With HSE06 ΔSCF on r2SCAN+rVV10 geometries, we obtain for a P atom (bonded to 3 H, and to Al of the surface) of intact adsorbed PH3 on (0001)-oriented AlN with three-quarters of a monolayer of fluorine atoms, referenced to the topmost aluminum layer (adsorbate coverage of 1.00 per nm²) (remark: not checked against measurements; the slab has an unscreened polarization field; a bond of the surface opens) a P 2p3/2 BE shift from P with 3 bonded H neighbors in PH3 vapor of 0.25 eV.
With RPBE ΔSCF on r2SCAN+rVV10 geometries, we obtain for a P atom (in C4H10O2P; bonded to 2 O and C, and to W of the surface) of reacted BuPO3H2 (split into C4H10O2P (on W) and OH (on W)) on clean W(110) (adsorbate coverage of 0.67 per nm²) (remark: not checked against measurements; other products may be lower) a core-level P 2p3/2 binding-energy shift (relative to P bonded to 3 O and C in gaseous BuPO3H2, after adding the adsorbate-free surface's work function) of -2.55 eV.